Simulation summary

[PBE0-D3(BJ)] gaseous Pd(Me-amd)2, Me-amd: N,N'-dimethylacetamidinato: electric dipole moment = 0.01 D, highest occupied molecular orbital (HOMO) energy = -5.18 eV, theoretical ΔE_HOMO-LUMO = 4.91 eV, E_ZPE = 689.2 kJ mol⁻¹, S° at T = 298 K = 562 J/(mol K), strongest IR band position (harmonic) = 1608 cm^-1
[rev-vdW-DF2] gaseous ZnC12H19NO, the monomer of Zn2(C10H14NO)2(Et)2 (C10H14NO has SMILES Cc1cccc(CC(C)(C)[O-])n1), from the crystal with space group P1, 1 formula unit per primitive cell: dipole moment μ = 5.37 D
[PBE0-D3(BJ)] gaseous Cr(tfac)3, tfac: trifluoroacetylacetonato: electric dipole moment = 3.74 D, highest occupied molecular orbital (HOMO) energy = -7.15 eV, theoretical ΔE_HOMO-LUMO = 4.51 eV, E_ZPE = 717.1 kJ mol⁻¹, S° at T = 298 K = 839 J/(mol K), strongest IR band position (harmonic) = 1672 cm^-1
[ωB97M-V without VV10//ωB97X-D3(BJ)] gaseous YCl3(C2H4), name: trichloro(ethylene)yttrium: μ = 3.88 D